Crystal  Space group  Theory  Result
trigonal Ru7Al2  P-3m1  PBEsol  elastic constant C13 150.5 GPa; elastic constant C33 477.4 GPa; elastic constant C44 66.45 GPa; largest spin moment on one atom 1.008 μB; Poisson's ratio (Hill average) 0.355; longitudinal speed of sound in a polycrystal 6.046 km/s
rhombohedral LaNiAgGa  R3m  PBEsol  elastic constant C13 64.15 GPa; elastic constant C33 97.30 GPa; elastic constant C44 28.63 GPa; Poisson's ratio (Hill average) 0.354; longitudinal speed of sound in a polycrystal 3.923 km/s; transverse speed of sound in a polycrystal 1.863 km/s
tetragonal MgZn2S2Se  I-4m2  PBEsol  elastic constant C13 56.01 GPa; elastic constant C33 88.06 GPa; elastic constant C44 35.67 GPa; Poisson's ratio (Hill average) 0.328; longitudinal speed of sound in a polycrystal 5.133 km/s; transverse speed of sound in a polycrystal 2.598 km/s
rhombohedral H4SnNI3  R3  GAM  elastic constant C13 5.83 GPa; elastic constant C33 10.09 GPa; elastic constant C44 1.69 GPa; Poisson's ratio (Hill average) 0.374; longitudinal speed of sound in a polycrystal 1.949 km/s; transverse speed of sound in a polycrystal 0.874 km/s
V2In  I4/mmm  HSE06  elastic constant C13 91.81 GPa; elastic constant C33 220.0 GPa; elastic constant C44 116.5 GPa; Poisson's ratio (Hill average) 0.236; longitudinal speed of sound in a polycrystal 6.034 km/s; transverse speed of sound in a polycrystal 3.547 km/s
Ba2NiGe  R3m  PBEsol  elastic constant C13 2.92 GPa; elastic constant C33 22.23 GPa; elastic constant C44 1.42 GPa; Drude plasma energy (mean over directions) 2.259 eV; Drude plasma energy (in the basal plane) 2.514 eV; Drude plasma energy (along c) 1.636 eV
rhombohedral CaSrICl3  R3m  PBEsol  elastic constant C13 18.39 GPa; elastic constant C33 16.51 GPa; elastic constant C44 13.03 GPa; Poisson's ratio (Hill average) 0.321; longitudinal speed of sound in a polycrystal 3.023 km/s; transverse speed of sound in a polycrystal 1.552 km/s
tetragonal Ca3BiBrCl2  P4/mmm  PBEsol  elastic constant C13 10.02 GPa; elastic constant C33 81.03 GPa; elastic constant C44 14.62 GPa; Poisson's ratio (Hill average) 0.239; longitudinal speed of sound in a polycrystal 4.033 km/s; transverse speed of sound in a polycrystal 2.363 km/s
tetragonal MgScZr  I4mm  PBEsol  elastic constant C13 47.99 GPa; elastic constant C33 78.73 GPa; elastic constant C44 50.40 GPa; Drude plasma energy (mean over directions) 3.070 eV; Drude plasma energy (in the basal plane) 3.147 eV; Drude plasma energy (along c) 2.911 eV
tetragonal Cs2HgSnTe4  I-42m  LDA  elastic constant C13 11.12 GPa; elastic constant C33 48.79 GPa; elastic constant C44 7.75 GPa; Poisson's ratio (Hill average) 0.303; longitudinal speed of sound in a polycrystal 2.328 km/s; transverse speed of sound in a polycrystal 1.238 km/s
tetragonal Gd2AsO2  I4/mmm  HSE06  elastic constant C13 34.14 GPa; elastic constant C33 136.2 GPa; elastic constant C44 13.25 GPa; largest spin moment on one atom 6.923 μB; Poisson's ratio (Hill average) 0.339; longitudinal speed of sound in a polycrystal 3.946 km/s
tetragonal Rb2CdF4  I4/mmm  PBEsol  elastic constant C13 25.93 GPa; elastic constant C33 73.86 GPa; elastic constant C44 12.57 GPa; Poisson's ratio (Hill average) 0.322; longitudinal speed of sound in a polycrystal 3.772 km/s; transverse speed of sound in a polycrystal 1.932 km/s
tetragonal Y2AgSn  P4/mmm  HSE06  elastic constant C13 55.30 GPa; elastic constant C33 91.90 GPa; elastic constant C44 41.53 GPa; Poisson's ratio (Hill average) 0.299; longitudinal speed of sound in a polycrystal 4.042 km/s; transverse speed of sound in a polycrystal 2.166 km/s
rhombohedral In4Al3As2P5  R3m  PBEsol  elastic constant C13 39.60 GPa; elastic constant C33 135.9 GPa; elastic constant C44 30.38 GPa; Poisson's ratio (Hill average) 0.287; Vickers hardness (empirical estimate) 5.295 GPa; longitudinal speed of sound in a polycrystal 5.292 km/s
tetragonal ordered Cd0.8Zn0.2S  I-4m2  PBEsol  elastic constant C13 57.09 GPa; elastic constant C33 81.68 GPa; elastic constant C44 28.45 GPa; Poisson's ratio (Hill average) 0.360; longitudinal speed of sound in a polycrystal 4.365 km/s; transverse speed of sound in a polycrystal 2.042 km/s
RuPtAl2  P4/mmm  PBEsol  elastic constant C13 154.1 GPa; elastic constant C33 328.3 GPa; elastic constant C44 121.7 GPa; Poisson's ratio (Hill average) 0.272; longitudinal speed of sound in a polycrystal 5.909 km/s; transverse speed of sound in a polycrystal 3.309 km/s
hexagonal BaMgOPo  P6_3mc  PBEsol  elastic constant C13 25.10 GPa; elastic constant C33 61.01 GPa; elastic constant C44 22.50 GPa; Poisson's ratio (Hill average) 0.294; longitudinal speed of sound in a polycrystal 3.405 km/s; transverse speed of sound in a polycrystal 1.840 km/s
CrFe2ZnN  P4/mmm  PBEsol  elastic constant C13 113.3 GPa; elastic constant C33 530.4 GPa; elastic constant C44 111.3 GPa; largest spin moment on one atom 1.018 μB; Poisson's ratio (Hill average) 0.238; longitudinal speed of sound in a polycrystal 6.979 km/s
NiRu2  P-3m1  PBEsol  elastic constant C13 138.7 GPa; elastic constant C33 555.4 GPa; elastic constant C44 122.5 GPa; Drude plasma energy (mean over directions) 7.434 eV; Drude plasma energy (in the basal plane) 8.033 eV; Drude plasma energy (along c) 6.059 eV
BaY2ZnSe5  I4/mcm  PBEsol  elastic constant C13 38.38 GPa; elastic constant C33 115.6 GPa; elastic constant C44 26.37 GPa; Poisson's ratio (Hill average) 0.295; longitudinal speed of sound in a polycrystal 4.095 km/s; transverse speed of sound in a polycrystal 2.209 km/s
Sc2InAlN4  P3m1  PBEsol  elastic constant C13 123.3 GPa; elastic constant C33 177.6 GPa; elastic constant C44 58.22 GPa; Poisson's ratio (Hill average) 0.345; longitudinal speed of sound in a polycrystal 7.108 km/s; transverse speed of sound in a polycrystal 3.461 km/s
NiAs-type scandium monotelluride  -  PBEsol  elastic constant C13 64.85 GPa; elastic constant C33 112.5 GPa; elastic constant C44 68.41 GPa; Poisson's ratio (Hill average) 0.275; longitudinal speed of sound in a polycrystal 4.548 km/s; transverse speed of sound in a polycrystal 2.533 km/s
tetragonal Ti2ZnPb  P4/mmm  PBEsol  elastic constant C13 88.78 GPa; elastic constant C33 164.0 GPa; elastic constant C44 91.39 GPa; Poisson's ratio (Hill average) 0.268; longitudinal speed of sound in a polycrystal 4.655 km/s; transverse speed of sound in a polycrystal 2.620 km/s
Na2ScGaS4  I-4  PBEsol  elastic constant C13 29.55 GPa; elastic constant C33 22.93 GPa; elastic constant C44 12.62 GPa; Poisson's ratio (Hill average) 0.404; longitudinal speed of sound in a polycrystal 3.786 km/s